Simulation summary

| crystal | space group | case | method | remark | result |
|---|---|---|---|---|---|
| GdTlSe2 | R-3m | Hg-on-Tl substitution, on 1 of 7 sublattice sites | DFT (PBEsol) | doubtful | total magnetization of the cell 49 μB; maximum site-projected spin moment 6.936 μB |
| PtPd5As | P4/mmm | Si-on-As substitution, on 1 of 4 sublattice sites | DFT (PBEsol) | - | substitution energy E_sub -1.04 eV |